monoclinic CsK3Cl4 (C2/m, no. 12), rubidium substitutional on cesium (Rb_Cs), sublattice concentration 1/4 by PET-OMAD-S (machine-learned potential) => substitution energy 0.01 eV
orthorhombic GaAlP2 (Pmc21, no. 26), carbon substitutional on phosphorus (C_P) (site 1 of 2), sublattice concentration 1/16 by PET-OMat-S (machine-learned potential) => substitution energy 2.14 eV
rutile germanium dioxide (P42/mnm, no. 136), antimony substitutional on germanium (Sb_Ge), sublattice concentration 1/8 by PET-MAD-S 1.6 (machine-learned potential) => substitution energy 2.02 eV
monoclinic HfTa2C3 (C2/m, no. 12), nitrogen substitutional on carbon (N_C) (site 1 of 2), sublattice concentration 1/15 by PBE => substitution energy -0.93 eV
yttrium oxyiodide, chlorine substitutional on oxygen (Cl_O) in a sheet, sublattice concentration 1/8 by SevenNet-0 (machine-learned potential) => substitution energy 4.23 eV
monoclinic In4AlSb5 (Cm, no. 8), lead substitutional on indium (Pb_In) (site 1 of 4), sublattice concentration 1/12 by PBEsol (remark: doubtful) => substitution energy 0.72 eV
SnSi4 (Cm), Al substituting for Sn (site 2 of 2), 1 in 6 by r²SCAN (remark: doubtful: it includes the strain energy of another functional's geometry) => substitution energy -0.05 eV
orthorhombic TaMo2ReS8 (Pmm2, no. 25), nitrogen substitutional on sulfur (N_S) (next to 1 Mo and 2 Ta), sublattice concentration 1/16 by PET-OMAD-S (machine-learned potential) (remark: doubtful: it includes the strain energy of another functional's geometry) => substitution energy 1.23 eV